{"formula": "cubic copper", "sg": "Fm-3m", "case": "solute element Co at the (111)-oriented free surface, unreconstructed, with the A step (close-packed, with a square microfacet), on the vicinal (557) surface with terraces 12.4 Å wide, one Co per 7.6 Å of step, with Co in place of a top-layer Cu atom in the terrace's middle", "xc": "RPBE on rescaled PBEsol geometries", "Co magnetic moment [μ_B]": 1.6}
{"formula": "am-Ga2O3", "case": "O atom (bonded to 3 Ga; 2.59 Å from the defect) at interstitial H (charge +1; as a hydroxyl; nearest metals Ga at 2.4 Å, Ga at 2.5 Å, Ga at 2.5 Å, Ga at 2.6 Å and Ga at 3.0 Å)", "xc": "r²SCAN", "remark": "such values missed their lab check; a learned potential made the glass", "¹⁷O quadrupolar coupling constant C_Q [MHz]": 5.67, "η_Q": 0.30}
{"formula": "non-crystalline Ga-Zn oxide of metal composition Ga:Zn = 5:1", "case": "O atom (bonded to 3 Ga; 3.19 Å from the defect) at an O vacancy holding two H (charge 0; as two H on metals; the missing O was bonded to 3 Ga; nearest metals Ga at 1.7 Å, Ga at 1.9 Å, Ga at 2.1 Å, Zn at 2.9 Å and Ga at 3.0 Å)", "xc": "r²SCAN", "remark": "not checked against measurements; a learned potential made the glass; with the core hole its sign may differ", "initial-state O 1s core-level shift (CLS) from the mean O binding energy in the defect-free film [eV]": 0.44, "defect-induced initial-state shift in the O 1s binding energy of the same atom [eV]": -0.33}
{"formula": "F/a-HfO2 at 6.7 F atoms nm⁻²", "case": "F atom (bonded to C; one of 6 alike) of intact adsorbed hexafluoroacetylacetone (enol), coverage 0.84 per nm²", "xc": "PBEsol ΔSCF on r2SCAN+rVV10 geometries", "remark": "not checked against measurements; one small patch, and a learned potential made the glass; the surface is metastable, as it has a lower form; a bond of the surface opens", "ΔE_B(F 1s) vs. F bonded to C in gas-phase Hhfac, mean of 6 alike atoms [eV]": -0.92}
{"formula": "shorted capacitor of wurtzite Al0.67Sc0.33N (0001) between a platinum (111) bottom electrode and a palladium (111) top electrode", "case": "8 cation planes thick, ordered alloy with zigzag chains of the rarer cation, fcc Pt and fcc Pd strained to fit the film, abrupt single-domain model, polarized away from the top interface, planes counted from the interface that the polarization points away from", "xc": "r2SCAN+rVV10", "remark": "not checked against measurements", "local cation–anion polar displacement normal to the interface at cation plane 1 [Å]": 0.44, "local cation–anion polar displacement normal to the interface at cation plane 2 [Å]": 0.51, "local cation–anion polar displacement normal to the interface at cation plane 3 [Å]": 0.51, "local cation–anion polar displacement normal to the interface at cation plane 4 [Å]": 0.51, "local cation–anion polar displacement normal to the interface at cation plane 5 [Å]": 0.50, "local cation–anion polar displacement normal to the interface at cation plane 6 [Å]": 0.50}
{"formula": "(Al, V)-codoped t-HfO2 (P42/nmc) with dopants on 9.38% and 9.38% of cation sites, respectively", "case": "stress-free, one quasi-random Hf26Al3V3O64 cell", "xc": "HSE06 on r2SCAN+rVV10 geometries", "remark": "not checked against measurements; the tetragonal cell is distorted, and is tetragonal only on average", "calculated electronic band gap (counting any defect levels) [eV]": 3.60}
{"formula": "β-Si3N4(0001) functionalized with OH at 6.0/nm² and NH at 6.0/nm²", "case": "band of the antisymmetric Hf-Cl stretch of Cl bonded to Hf (2 modes per cell) at the reacting site after the step O-H* + HfCl4 → O-HfCl3* + HCl, 1.5 nm² cell", "xc": "HSE06-D3(BJ)", "remark": "such values missed their lab check in r2SCAN+rVV10; the product may have lower forms; less sure, as it couples to atoms that were held", "intensity-weighted mean harmonic frequency [cm⁻¹]": 395}
{"formula": "amorphous In-Ga-Zn oxide (In:Ga:Zn = 3:1:1)", "case": "In atom (bonded to 6 O; to 5 O without the defect; 2.85 Å from the defect) at interstitial H (charge +1; as a hydroxyl; nearest metals Zn at 2.3 Å, Zn at 2.5 Å, In at 2.6 Å, In at 2.8 Å and In at 2.8 Å)", "xc": "r²SCAN", "remark": "not checked against measurements; a learned potential made the glass; includes a lasting rearrangement of the glass; without the cell's charged background, about 0.2 eV higher per unit of positive charge; with the core hole its sign may differ", "initial-state In 1s core-level shift (CLS) from the mean In binding energy in the defect-free film [eV]": -0.16, "defect-induced initial-state shift in the In 1s binding energy of the same atom [eV]": -0.32}
{"formula": "hydroxylated α-cristobalite SiO2(101) (single silanols, 4.9 OH/nm²)", "case": "reaction O-SiHCl2* + H2O2 → O-SiCl2(OH)* + H2O (oxidant's insertion; following O-H* + SiHCl3 → O-SiHCl2* + HCl; the grafted Si is bonded to one O of the surface), 1.63 nm² cell", "xc": "transition-state theory on r2SCAN+rVV10", "remark": "not checked against measurements; a lower path may exist", "log10 of the pseudo-first-order rate constant (s⁻¹) for reaction of a free site with the gas at 1 Torr and 100 °C": -0.1, "log10 of the pseudo-first-order rate constant (s⁻¹) for reaction of a free site with the gas at 1 Torr and 200 °C": 0.1, "log10 of the pseudo-first-order rate constant (s⁻¹) for reaction of a free site with the gas at 1 Torr and 300 °C": 0.2, "log10 of the pseudo-first-order rate constant (s⁻¹) for reaction of a free site with the gas at 1 Torr and 400 °C": 0.3, "log10 k for the surface reaction of the adsorbed reactant (k in s⁻¹, 100 °C)": 2.2, "log10 k for the surface reaction of the adsorbed reactant (k in s⁻¹, 200 °C)": 4.2}
{"formula": "a-In-Ga-Zn-O (In:Ga:Zn = 2:3:1) containing an O_i defect", "case": "mean over sites", "xc": "r²SCAN", "remark": "a learned potential made the glass; not checked against measurements; it may sooner change its charge at most sites; a lower hop is often missed", "lowest single-hop barrier (charge 0, the O-O bond passes to another pair of O) [eV]": 1.07}
{"formula": "hydrolytic cleavage in water of the silicon–chlorine bond on a halogen-etched silicon surface modeled as a Si(SiH3)3–Cl cluster", "case": "no further explicit waters, etchant at 1 mol/L, direct path with no adduct", "xc": "DLPNO-CCSD(T)/CBS//B3LYP-D4 plus ωB97M-V/SMD solvation", "remark": "this method missed its lab check", "Gibbs free energy barrier at 25 °C (largest rise from the reactants or any preceding minimum) [kJ mol⁻¹]": 114.4, "base-10 logarithm of the per-bond Eyring rate (s⁻¹) in neat water at 25 °C": -7.2}
{"formula": "diamond-cubic germanium", "case": "Al_Ge-S_Ge, in its lowest form at each charge", "xc": "r²SCAN", "relaxation volume ΔV_rel of the -1 charge state, Fermi energy at the valence band edge [Å3]": 4.1, "defect relaxation volume in charge state -1 at E_F = E_CBM [Å3]": -3.4, "minimum dE_f/dε over defect orientations for biaxial tensile strain in the (001) plane, q = -1, E_F at the VBM [meV/%]": -32, "upper bound over defect orientations of the formation energy change per unit tensile biaxial strain in the (001) plane, charge -1, Fermi level at VBM [meV/%]": -8, "minimum ∂E_form/∂ε over orientations, uniaxial tension along [110] with lateral relaxation, charge state -1, Fermi level at E_v [meV/%]": -65, "upper limit over orientations of the formation energy vs. tensile strain slope, uniaxial stress along [110], charge -1, Fermi energy at the valence band edge [meV/%]": 34}
{"formula": "zinc-blende silicon carbide", "case": "K_C center, charge +3", "xc": "r2SCAN + T-matrix", "remark": "not checked against measurements; the defect's scattering is probably a little low; a charged defect's resonance can depend on the cell's size", "first (lowest) phonon-scattering resonance frequency, from phase shifts, whether sharp or broad [THz]": 3.2}
{"formula": "bare tetragonal SrTiO3(001), SrO-ended", "case": "ordered monolayer of the phosphonic acid C8H19O3P (R-PO(OH)2 → RPO3H* + H*, R = octyl, H* on a surface anion)", "xc": "BEEF-vdW on rev-vdW-DF2 geometries", "remark": "not checked against measurements; a small difference, which magnifies errors", "reaction energy ΔE_r per molecule inserted into the monolayer (from 3.30 to 4.95 molecules/nm², negative if downhill) [eV]": -1.9}
{"formula": "α-Al2O3", "sg": "R-3c", "case": "Ca on Al's site next to interstitial Cu, charge +1, spin 1/2, about C1 symmetry, nucleus: Cu with 6 O at 1.86 to 2.03 Å and 2 Al at 2.23 to 2.27 Å, part of the defect and with the most spin", "xc": "DD-PBE0 on HSE06 geometries", "spin-up minus spin-down electron count in the atom's Voronoi cell [electrons]": 0.735}
{"formula": "amorphous HfO2 on amorphous SiO2", "case": "O atom (bonded to 3 Hf at 2.06 to 2.22 Å; 2.2 Å from the defect's centre; 2.2 Å into the amorphous HfO2 from the interface) at an O vacancy with added H (charge +1; 1.2 Å into the amorphous HfO2 from the interface) in a stack", "xc": "HSE06 ΔSCF", "remark": "atoms' shifts narrowly missed their lab check; one small model of the interface", "oxygen 1s binding energy minus its average over the interior of the amorphous HfO2 lacking the defect [eV]": 0.49}
{"formula": "zinc-blende GaP", "sg": "F-43m", "case": "vacancy of Ga next to interstitial H, charge 0, spin 1, about C3v symmetry, nucleus: P with 4 Ga at 2.36 to 2.38 Å, 3.91 Å from the atom with the most spin, mean of 6 alike", "xc": "HSE", "remark": "the isotropic part lacks core polarization", "³¹P A-tensor principal component of least magnitude [MHz]": 4.74, "median-magnitude eigenvalue of A(³¹P) [MHz]": 5.07, "largest-magnitude principal value of the ³¹P hyperfine tensor [MHz]": 30.5}
{"formula": "non-crystalline In-Ga oxide of metal composition In:Ga = 1:5", "case": "O atom (bonded to 3 Ga; 3.63 Å from the defect) at interstitial H (charge -1; as a hydroxyl; nearest metals Ga at 2.5 Å, Ga at 2.5 Å, Ga at 2.6 Å, Ga at 2.6 Å and Ga at 3.0 Å)", "xc": "r²SCAN", "remark": "not checked against measurements; a learned potential made the glass; metals trap two of the electrons, and in HSE06 such forms are almost never as stable as charge +1; without the cell's charged background, about 0.2 eV higher per unit of positive charge; with the core hole its sign may differ", "initial-state O 1s core-level shift (CLS) from the mean O binding energy in the defect-free film [eV]": -0.38, "defect-induced initial-state shift in the O 1s binding energy of the same atom [eV]": -0.26}
{"formula": "the gas-phase protolysis Sn(CH3)3(OH) + H2O → Sn(CH3)2(OH)2 + CH4", "xc": "PBE0-D3(BJ)//ωB97X-D3(BJ)", "298 K reaction enthalpy [kJ mol⁻¹]": -52.0}
{"formula": "adsorbate-free Pd(111)", "case": "surface Pd atom (bonded to 9 Pd, and to Cl of the adsorbate; 0.1 Å above the adsorbate-free surface's top heavy atom) beside reacted SiHCl3 (split into Cl3Si (on Pd) and H (on Pd)), coverage 0.95 per nm²", "xc": "PBEsol ΔSCF on r2SCAN+rVV10 geometries", "remark": "its lab check passed, but had no case like this; other products may be lower", "Pd 3d5/2 core-level binding energy relative to E_F (calibrated against one experimental peak) [eV]": 334.99, "Pd 3d5/2 chemical shift referenced to the substrate's own Pd 3d5/2 line [eV]": -0.10}
{"formula": "SiF2N(CH3)2* → SiFN(CH3)2* + F* on the Mo/Si-terminated (110) surface of tetragonal MoSi2", "xc": "optB88-vdW//rev-vdW-DF2", "remark": "the same calculation in rev-vdW-DF2 missed its lab check", "activation barrier relative to the adsorbed reactant [eV]": 1.10}
{"formula": "ZrSiO4", "sg": "I41/amd", "case": "interstitial Mn", "xc": "HSE", "remark": "a lower state may be missing; a charge may not be stable; the carriers may be the host's own; this method missed its lab check", "lowest stable charge state [e]": -3}
{"formula": "bare Au(111)", "case": "reaction WCl5 → WCl4* + Cl* (dissociative adsorption), 1.16 nm² cell", "xc": "r2SCAN+rVV10", "TS bond length of the W–Cl bond that is cleaved [Å]": 3.50, "lower bound on ν_imag at the transition state [cm⁻¹]": 63}
{"formula": "VN", "sg": "P-6m2", "case": "dissolved Nb, rich limits set by the pure elements or spontaneous vacancies, ignoring other compounds", "xc": "optB86b-vdW on r2SCAN geometries", "remark": "not checked against measurements", "activation energy for interstitial diffusion at equilibrium under V-rich conditions, referenced to the most stable site [eV]": 11.98, "activation energy for interstitial diffusion at equilibrium under N-rich conditions, referenced to the most stable site [eV]": 14.72}
{"formula": "interstitially incorporated P in amorphous Ta40W35Si25", "case": "relaxed from the largest voids, mean over sites", "xc": "RPBE on r2SCAN geometries", "remark": "the same calculation in r2SCAN missed its lab check; a learned potential made the glass; the glass settled further at some sites; single hops understate the barrier to diffusion", "lowest hopping barrier (single jump) [eV]": 1.10, "dissolution energy at the saddle point of the lowest-barrier hop, relative to bulk P [eV]": 0.60}
{"formula": "amorphous In-Ga-Zn-O (In:Ga:Zn = 1:3:2)", "case": "Zn atom (bonded to 5 O; 2.84 Å from the defect) at interstitial H (charge -1; as a hydroxyl; nearest metals Ga at 2.4 Å, Zn at 2.5 Å, In at 2.6 Å, Zn at 2.8 Å and Zn at 2.8 Å)", "xc": "r²SCAN", "remark": "such values missed their lab check; a learned potential made the glass; metals trap two of the electrons, and in HSE06 such forms are almost never as stable as charge +1", "⁶⁷Zn NMR quadrupolar coupling parameter C_Q [MHz]": -20.5, "η_Q": 0.66}
{"formula": "TS3 for Si–N cleavage in SiF3-N(SiH3)2 (Si3N4 cluster model) by H3PO4 in water", "case": "no further explicit waters, etchant at 1 mol/L, associative path; at this point: Si-N breaks", "xc": "B3LYP-D4/C-PCM", "silicon–nitrogen separation along the bond to the leaving group [Å]": 2.547, "absolute value of the imaginary frequency [cm⁻¹]": 110}
{"formula": "the reaction CO2* → CO* + O* on Si-terminated HfSi(210) (axes b < c < a)", "xc": "RPBE//rev-vdW-DF2", "remark": "not checked against measurements", "ΔE_r (each adsorbed species calculated separately) [eV]": -0.84}
{"formula": "amorphous In-Ga-Zn-O (In:Ga:Zn = 1:2:1)", "case": "O atom (bonded to 2 Ga and 1 Zn; 3.83 Å from the defect) at interstitial H (charge +1; as a hydroxyl; nearest metals Ga at 2.5 Å, In at 2.7 Å, In at 3.0 Å, Zn at 3.0 Å and Ga at 3.1 Å)", "xc": "r²SCAN", "remark": "such values missed their lab check; a learned potential made the glass", "¹⁷O quadrupolar coupling constant C_Q [MHz]": 5.75, "η_Q": 0.15}
{"formula": "wurtzite gallium nitride", "case": "Al_Ga-N_i, charge +3, C3v symmetry, local vibrational mode: the highest of 6, mainly a stretch of N-N", "xc": "HSE06 at r2SCAN's lattice", "harmonic vibrational frequency (72-site supercell, single k-point) [cm⁻¹]": 2354}
{"formula": "the reaction H2* → 2 H* on Al-terminated D023-ZrAl3(110)", "xc": "harmonic transition-state theory on optB88-vdW//rev-vdW-DF2", "remark": "the same calculation in rev-vdW-DF2 missed its lab check on barriers; DFT didn't follow the whole path", "decadic logarithm of the forward rate coefficient in s⁻¹ at 200 °C": 4.4, "decadic logarithm of the forward rate coefficient in s⁻¹ at 300 °C": 5.3, "decadic logarithm of the forward rate coefficient in s⁻¹ at 400 °C": 5.9, "log10(k_rev/s⁻¹) at 300 °C, per site at unit coverages": 4.1, "common logarithm of the reaction probability per molecule striking the surface from the gas at 300 °C": -6.0}
{"formula": "reaction Sc(Me-amd)Cp2* → Sc(Me-amd)(Cp)* + (Cp)* on Al/Sc-terminated Al3Sc(111) precovered with 2.0 (Cp) per nm²", "case": "2.03 nm² cell, Me-amd: N,N'-dimethylacetamidinate", "xc": "harmonic transition-state theory on r2SCAN+rVV10//rev-vdW-DF2", "remark": "the same calculation in rev-vdW-DF2 missed its lab check on clean surfaces' barriers; the path may rise further; any barrier to entering the layer is left out; only an estimate, as no saddle converged; may be too fast, as any rise to the separated fragments isn't counted", "log10 of the reactive uptake coefficient at 300 °C, excluding site blocking by the layer": -4.8}